## Mg8SiSn3 (Pm-3m), In substituting for Sn, 1 in 6
hybrid DFT (HSE06) results
remark: doubtful: it includes the strain energy of another functional's geometry
substitution energy: 0.81 eV

## orthorhombic Ni2PtCoFe4 (Pmm2), Cu substitutional on Fe (Cu_Fe) (next to 4 Co, 4 Fe, 2 Ni and 2 Pt), 1-in-16 replacement
DFT (r2SCAN) results
remark: doubtful: the cells may differ in a second way, such as a distortion that only some of them made, so their differences needn't come from the stated change
substitution energy: 0.26 eV

## hexagonal Pb7F12Br2 (P-6), Bi substitutional on Pb (Bi_Pb) (4-fold site), 1-in-14 replacement
hybrid DFT (HSE06) results
remark: doubtful: the cell's symmetry or starting geometry may have kept it from a lower structure
substitution energy: 2.20 eV

## orthorhombic Sn2STe (Pmc21), Cl substitutional on Te (Cl_Te), 1-in-8 replacement
MACE-MPA-0 (machine-learned potential) results
substitution energy: -0.95 eV

## monoclinic In6Cu6La (C2/m), Pb substitutional on In (Pb_In) (site 2 of 3), 1-in-12 replacement
r²SCAN+rVV10 results
substitution energy: 0.74 eV

## Zr6In2N (Fm-3m), P substituting for N, 1 in 4
DFT (LDA) results
substitution energy: 2.13 eV

## tetragonal V2BaP2 (I4/mmm), Cr substitutional on vanadium (Cr_V), 1-in-10 replacement
hybrid DFT (HSE06) results
substitution energy: 1.68 eV

## TiMo2Si2C5 (P3m1), Ga substituting for Si (site 1 of 2), 1 in 8
DFT-PBEsol results
remark: doubtful: the cell isn't fully relaxed
substitution energy: 1.41 eV

## orthorhombic Ga3AgAu4Sr2 (C222), Sn substitutional on Ga (Sn_Ga) (4-fold site), 1-in-9 replacement
DFT (r2SCAN) results
substitution energy: -0.20 eV

## hexagonal Nb3S4 (P63/m), Ag substitutional on Nb (Ag_Nb), 1-in-12 replacement
hybrid DFT (HSE06) results
substitution energy: 3.35 eV

## L21 InAg2Sc, Au substitutional on Ag (Au_Ag), 1-in-16 replacement
DFT (LDA) results
remark: doubtful: it includes the strain energy of another functional's geometry
substitution energy: -0.64 eV

## perovskite AlTi3C, Zr substitutional on Ti (Zr_Ti), 1-in-24 replacement
MACE-MPA-0 (machine-learned potential) results
substitution energy: 0.43 eV